According to r2SCAN, cubic Ta (tantalum) (space group No. 229) (in hydrostatic tension) (remark: past the first instability in r2SCAN) has a lowest phonon frequency at 8% mean linear strain (small-supercell wavevectors, translational modes excluded, negative if imaginary) of -1.77 THz and a lowest phonon frequency at 14% mean linear strain (small-supercell wavevectors, translational modes excluded, negative if imaginary) of -3.08 THz.
According to r2SCAN, Ge (space group Fd-3m) (in biaxial tension in (100), equal strains in the plane, free along its normal) has a lowest vibrational frequency of a small supercell biaxially strained by 14% (rigid translations removed, imaginary shown as negative) of 1.94 THz.
According to r2SCAN, cubic C (carbon) (space group No. 227) (in biaxial tension in (111), equal strains in the plane, free along its normal) has a lowest vibrational frequency of a small supercell biaxially strained by 16% (rigid translations removed, imaginary shown as negative) of 12.77 THz.
According to r2SCAN, monoclinic Ga₂O₃ (gallium(III) oxide) (space group No. 12) (β-gallia-type structure, axes b < c < a, β = 104°, in tension along [010], other stresses relaxed) (remark: past the first instability in r2SCAN) has a minimum phonon frequency over q-points commensurate with a small supercell at a tensile strain of 10% (excluding acoustic modes at Γ, imaginary given as negative) of 1.66 THz and a minimum phonon frequency over q-points commensurate with a small supercell at a tensile strain of 15% (excluding acoustic modes at Γ, imaginary given as negative) of -2.27 THz.
According to r2SCAN, cubic TiN (titanium nitride) (space group No. 225) (in shear on (110) along [1-10], other stresses relaxed) (remark: past the first instability in r2SCAN) has a minimum phonon frequency over q-points commensurate with a small supercell at a shear strain of 14% (excluding acoustic modes at Γ, imaginary given as negative) of -2.08 THz and a minimum phonon frequency over q-points commensurate with a small supercell at a shear strain of 17.5% (excluding acoustic modes at Γ, imaginary given as negative) of -6.67 THz.
At the r2SCAN level, tetragonal MoSi₂ (molybdenum disilicide) (space group No. 139) (C11b structure, in tension along [111], other stresses relaxed) (remark: past the first instability in r2SCAN) shows a minimum phonon frequency over q-points commensurate with a small supercell at a tensile strain of 12.5% (excluding acoustic modes at Γ, imaginary given as negative) of -1.13 THz and a minimum phonon frequency over q-points commensurate with a small supercell at a tensile strain of 15% (excluding acoustic modes at Γ, imaginary given as negative) of -2.32 THz.
According to r2SCAN, hexagonal ZrB₂ (zirconium diboride) (space group No. 191) (AlB2-type structure, in shear on (10-10) along [0001], other stresses relaxed) has a minimum phonon frequency over q-points commensurate with a small supercell at a shear strain of 24.5% (excluding acoustic modes at Γ, imaginary given as negative) of 2.33 THz.
According to r2SCAN, cubic InP (indium phosphide) (space group No. 216) (in shear on (110) along [1-10], other stresses relaxed) has a minimum phonon frequency over q-points commensurate with a small supercell at a shear strain of 42% (excluding acoustic modes at Γ, imaginary given as negative) of 0.70 THz.
According to r2SCAN, AuAl2 (space group Fm-3m) (fluorite-type structure, in tension along [100], other stresses relaxed) (remark: past the first instability in r2SCAN) has a minimum phonon frequency over q-points commensurate with a small supercell at a tensile strain of 17.5% (excluding acoustic modes at Γ, imaginary given as negative) of 1.57 THz, a minimum phonon frequency over q-points commensurate with a small supercell at a tensile strain of 20% (excluding acoustic modes at Γ, imaginary given as negative) of 1.53 THz and a minimum phonon frequency over q-points commensurate with a small supercell at a tensile strain of 32.5% (excluding acoustic modes at Γ, imaginary given as negative) of 1.03 THz.
At the r2SCAN level, cubic Rh (rhodium metal) (space group No. 225) (in biaxial tension in (110), equal strains in the plane, free along its normal) (remark: run without spin, though a magnetic state lies lower at the highest stress; past the first instability in r2SCAN) shows a lowest vibrational frequency of a small supercell biaxially strained by 10% (rigid translations removed, imaginary shown as negative) of -2.20 THz and a lowest vibrational frequency of a small supercell biaxially strained by 12% (rigid translations removed, imaginary shown as negative) of -3.10 THz.
At the r2SCAN level, Al2O3 (space group R-3c) (corundum-type structure, in compression along [10-10], other stresses relaxed) (remark: past the first instability in r2SCAN) shows a minimum phonon frequency over q-points commensurate with a small supercell at a compressive strain of 20% (excluding acoustic modes at Γ, imaginary given as negative) of 4.20 THz, a minimum phonon frequency over q-points commensurate with a small supercell at a compressive strain of 22% (excluding acoustic modes at Γ, imaginary given as negative) of 3.06 THz and a minimum phonon frequency over q-points commensurate with a small supercell at a compressive strain of 25% (excluding acoustic modes at Γ, imaginary given as negative) of -3.87 THz.
According to r2SCAN, cubic Al (aluminum) (space group No. 225) (in tension along [111], other stresses relaxed) has a minimum phonon frequency over q-points commensurate with a small supercell at a tensile strain of 12.5% (excluding acoustic modes at Γ, imaginary given as negative) of 2.22 THz and a minimum phonon frequency over q-points commensurate with a small supercell at a tensile strain of 15% (excluding acoustic modes at Γ, imaginary given as negative) of 1.36 THz.
At the r2SCAN level, hexagonal GaN (gallium nitride) (space group No. 186) (wurtzite structure, under a constant hydrostatic pressure of 4 GPa, in shear on (0001) along [1-100], other stresses relaxed, stress and strain counted from the hydrostatic state) shows a minimum phonon frequency over q-points commensurate with a small supercell at a shear strain of 31.5% (excluding acoustic modes at Γ, imaginary given as negative) of 1.25 THz.
At the r2SCAN level, Si (space group Fd-3m) (in tension along [211], other stresses relaxed) shows a minimum phonon frequency over q-points commensurate with a small supercell at a tensile strain of 17.5% (excluding acoustic modes at Γ, imaginary given as negative) of 3.89 THz.
According to r2SCAN, tetragonal ZrO₂ (zirconium dioxide) (space group No. 137) (tetragonal structure, in shear on (010) along [100], other stresses relaxed) has a minimum phonon frequency over q-points commensurate with a small supercell at a shear strain of 7% (excluding acoustic modes at Γ, imaginary given as negative) of 2.15 THz.
According to r2SCAN, cubic W (tungsten) (space group No. 229) (in tension along [221], other stresses relaxed) has a minimum phonon frequency over q-points commensurate with a small supercell at a tensile strain of 22.5% (excluding acoustic modes at Γ, imaginary given as negative) of 1.62 THz.
At the r2SCAN level, hexagonal Ru (ruthenium) (space group No. 194) (in shear on (11-22) along [11-2-3], other stresses relaxed) shows a minimum phonon frequency over q-points commensurate with a small supercell at a shear strain of 14% (excluding acoustic modes at Γ, imaginary given as negative) of 2.37 THz.
According to r2SCAN, cubic GaAs (gallium arsenide) (space group No. 216) (in shear on (110) along [001], other stresses relaxed) has a minimum phonon frequency over q-points commensurate with a small supercell at a shear strain of 28% (excluding acoustic modes at Γ, imaginary given as negative) of 1.64 THz.
According to r2SCAN, hexagonal AlN (aluminum nitride) (space group No. 186) (wurtzite structure, in shear on (11-22) along [-1-123], other stresses relaxed) has a minimum phonon frequency over q-points commensurate with a small supercell at a shear strain of 21% (excluding acoustic modes at Γ, imaginary given as negative) of 3.77 THz.
According to PBEsol, Fe (space group Im-3m) (in tension along [111], other stresses relaxed) has a minimum phonon frequency over q-points commensurate with a small supercell at a tensile strain of 15% (excluding acoustic modes at Γ, imaginary given as negative) of 4.03 THz and a minimum phonon frequency over q-points commensurate with a small supercell at a tensile strain of 22.5% (excluding acoustic modes at Γ, imaginary given as negative) of 3.20 THz.
According to r2SCAN, CoSi2 (space group Fm-3m) (fluorite-type structure, in uniaxial strain normal to (100), lateral lattice held) (remark: run without spin, though a magnetic state lies lower at the highest stress; past the first instability in r2SCAN) has a minimum phonon frequency over q-points commensurate with a small supercell at a tensile strain of 27% (excluding acoustic modes at Γ, imaginary given as negative) of -2.12 THz, a minimum phonon frequency over q-points commensurate with a small supercell at a tensile strain of 30% (excluding acoustic modes at Γ, imaginary given as negative) of -3.36 THz, a minimum phonon frequency over q-points commensurate with a small supercell at a tensile strain of 33% (excluding acoustic modes at Γ, imaginary given as negative) of -4.13 THz and a minimum phonon frequency over q-points commensurate with a small supercell at a tensile strain of 39% (excluding acoustic modes at Γ, imaginary given as negative) of -5.09 THz.